Relaxed structures from a DFT study of the reaction Co(CH2CHCH2)(CO)3* → Co(CO)3* + CH2CHCH2* on Si-terminated CoSi2(111) precovered with 6.1 I per nm²

They can include metastable forms and reference structures, such as a clean host or a free molecule. Learned potentials proposed many of the starting structures, and made any amorphous part.

A slab (Co48I9Si96), relaxed in rev-vdW-DF2 with the first 72 atoms held:
153
Lattice="13.1029 0 0 -6.5515 11.3475 0 0 0 32.5" pbc="T T F"
Si 4.368 0 6
Si 10.919 0 6
Si 1.092 1.891 6
Si 7.643 1.891 6
Si -2.184 3.783 6
Si 4.368 3.783 6
Si 1.092 5.674 6
Si 7.643 5.674 6
Si -2.184 7.565 6
Si 4.368 7.565 6
Si -5.46 9.456 6
Si 1.092 9.456 6
Co 2.184 0 6.772
Co 8.735 0 6.772
Co -1.092 1.891 6.772
Co 5.46 1.891 6.772
Co 2.184 3.783 6.772
Co 8.735 3.783 6.772
Co -1.092 5.674 6.772
Co 5.459 5.674 6.772
Co -4.368 7.565 6.772
Co 2.184 7.565 6.772
Co -1.092 9.456 6.772
Co 5.459 9.456 6.772
Si 0 0 7.544
Si 6.551 0 7.544
Si 3.276 1.891 7.544
Si 9.827 1.891 7.544
Si 0 3.783 7.544
Si 6.551 3.783 7.544
Si -3.276 5.674 7.544
Si 3.276 5.674 7.544
Si 0 7.565 7.544
Si 6.551 7.565 7.544
Si -3.276 9.456 7.544
Si 3.276 9.456 7.544
Si 2.184 0 9.088
Si 8.735 0 9.088
Si -1.092 1.891 9.088
Si 5.46 1.891 9.088
Si 2.184 3.783 9.088
Si 8.735 3.783 9.088
Si -1.092 5.674 9.088
Si 5.459 5.674 9.088
Si -4.368 7.565 9.088
Si 2.184 7.565 9.088
Si -1.092 9.456 9.088
Si 5.459 9.456 9.088
Co 0 0 9.861
Co 6.551 0 9.861
Co 3.276 1.891 9.861
Co 9.827 1.891 9.861
Co 0 3.783 9.861
Co 6.551 3.783 9.861
Co -3.276 5.674 9.861
Co 3.276 5.674 9.861
Co 0 7.565 9.861
Co 6.551 7.565 9.861
Co -3.276 9.456 9.861
Co 3.276 9.456 9.861
Si 4.368 0 10.633
Si 10.919 0 10.633
Si 1.092 1.891 10.633
Si 7.643 1.891 10.633
Si -2.184 3.783 10.633
Si 4.368 3.783 10.633
Si 1.092 5.674 10.633
Si 7.643 5.674 10.633
Si -2.184 7.565 10.633
Si 4.368 7.565 10.633
Si -5.46 9.456 10.633
Si 1.092 9.456 10.633
Si -0.003 0.014 12.171
Si 6.547 0.006 12.174
Si 3.267 1.904 12.171
Si 9.816 1.88 12.172
Si 0.002 3.782 12.177
Si 6.538 3.765 12.17
Si 3.294 5.68 12.171
Si 9.813 5.66 12.166
Si 0.024 7.575 12.165
Si 6.554 7.573 12.174
Si -3.283 9.475 12.168
Si 3.301 9.461 12.168
Co 10.907 3.775 12.946
Co 1.109 5.684 12.945
Co 7.626 5.657 12.942
Co -2.178 7.563 12.874
Co 1.122 9.467 12.94
Co 4.353 0.017 12.957
Co 10.923 0.005 12.988
Co 1.09 1.896 12.991
Co 7.632 1.886 12.987
Co 4.365 3.785 12.987
Co 4.383 7.574 12.986
Co -5.462 9.478 12.958
Si -4.362 7.562 13.644
Si -1.086 9.455 13.643
Si 2.182 0.007 13.746
Si 8.739 0.003 13.734
Si -1.097 1.906 13.722
Si 5.445 1.884 13.738
Si 2.177 3.796 13.721
Si 8.725 3.776 13.713
Si -1.088 5.673 13.659
Si 5.46 5.673 13.733
Si 2.199 7.574 13.713
Si 5.477 9.466 13.74
Si -2.178 7.548 15.119
Si 10.884 3.812 15.216
Si 1.075 5.715 15.214
Si 7.649 5.657 15.21
Si -5.412 9.428 15.234
Si 1.097 9.44 15.209
Si -2.191 11.289 15.233
Si 1.09 1.884 15.265
Si 7.618 1.858 15.259
Si 4.359 3.761 15.257
Si 4.404 7.566 15.258
Si 4.384 11.337 15.258
Co -4.346 7.53 15.94
Co -1.078 9.418 15.938
Co -1.103 5.684 15.987
Co 8.723 0.038 16.115
Co -1.112 1.933 16.085
Co 5.426 1.88 16.118
Co 2.148 3.817 16.084
Co 8.694 3.81 16.075
Co 5.426 5.701 16.115
Co 2.174 7.61 16.075
Co 5.481 9.473 16.12
Co -4.351 11.311 16.144
Si 9.816 1.932 16.54
Si 3.241 5.7 16.54
Si 0.017 0.019 16.577
Si 3.244 1.884 16.575
Si 6.528 3.78 16.55
Si -0.057 3.872 16.559
Si -3.236 5.751 16.623
Si 6.657 7.55 16.6
Si -0.093 7.568 16.62
Si -3.194 9.312 16.64
Si 3.284 9.471 16.553
Si -0.045 11.25 16.595
I -0.754 1.332 18.701
I 5.832 1.277 18.714
I 2.485 3.201 18.701
I 9.26 3.454 18.684
I 5.875 5.117 18.694
I 2.193 6.938 18.684
I 5.789 8.818 18.715
I 2.444 10.704 18.694
I -3.949 10.603 18.752
